- MoSiAs [P4/nmm], Sb-for-Si substitution (Sb$_{Si}$), 1/8 substitution: DFT (PBE) substitution energy E$_{sub}$ 2.36 eV
- HfIr$_3$, (111) film, thickness of about 9 Å, with substitution of the outermost Hf by Zr: r2SCAN meta-GGA density of states within about 0.2 eV of the Fermi energy 1.042 states/eV per atom
- Ta, (110) film, thickness of about 14 Å, with substitution of the outermost Ta by Au: DFT (PBE) vacuum work function 4.33 eV
- Ta$_2$O$_5$ [Cm], neutral O-site vacancy (V$_{O}$) (site 8 of 11), 42-site supercell: r2SCAN meta-GGA theoretical largest energy gap near the Fermi level 1.759 eV, theoretical energy gap between occupied and unoccupied states 1.759 eV [measured: undoped Ta2O5 (phase not stated): band gap = 3.9 eV]
- TaNbAs2P2 [Cm]: DFT (PBE) ΔH$_f$ -0.60 eV atom⁻¹
- La$_2$B$_3$C [Amm2]: DFT (PBEsol) (remark: doubtful: the cell and its end members may not have kept one structure) energy of mixing ΔE$_{mix}$ (reference states: LaC$_2$ and LaB$_2$, both in space group I4/mmm) -18.72 meV per atom
- Th$_2$CoAu$_3$ [P$\bar{6}$m2]: DFT (PBEsol) net spin moment 0.16 μB/atom
- (010)-oriented SiGe surface [Imm2], d$_{slab}$ = 19.4 Å, hydrogen termination: DFT (PBEsol) EA 3.99 eV
- A-type Sc$_2$O$_3$: DFT (PBEsol) ΔH$_f$ -3.55 eV atom⁻¹ [measured: Sc2O3 (cubic, Ia-3): formation enthalpy = -3.9556 eV/atom (298 K)]
- (11$\bar{2}$0)-oriented CSi$_7$ surface [R3m], 5.5 Å thick film: DFT-LDA density of states within about 0.2 eV of the Fermi energy 0.239 states/eV per atom
- TiNbGe2 [Cmmm]: r2SCAN meta-GGA (remark: doubtful: it includes the strain energy of another functional's geometry) ΔH$_f$ -0.35 eV atom⁻¹
- GeSSe, neutral S-site vacancy (V$_{S}$) in a sheet, 36-site supercell: SCAN (remark: doubtful) vacuum work function 5.46 eV
- Ta$_3$Cu [Pm$\bar{3}$m]: PET-OMAD-S (machine-learned potential) ΔH$_f$ 0.13 eV atom⁻¹
- (11$\bar{2}$0)-oriented Pb$_3$CdS$_4$ surface [R$\bar{3}$m], 4.1 Å thick film: HSE06 hybrid DFT theoretical energy gap 2.79 eV
- rock-salt InN [Fm-3m], (001) surface, 14.0 Å film: DFT-LDA surface formation energy 1.04 J/m^2
- V$_6$Bi$_3$Sb [R3m]: PET-MAD-S 1.6 (machine-learned potential) volume per atom 18.8 A^3/atom